First-principles data

r2SCAN run on Bi1 Na1 O6 Ti2 (C2/m) finished: shortest distance between bismuth and a neighbouring atom = 2.307 Å
r²SCAN+D3(BJ) run on Bi2 Se1 Te2 (Cm) finished: shortest distance between bismuth and a neighbouring atom = 2.756 Å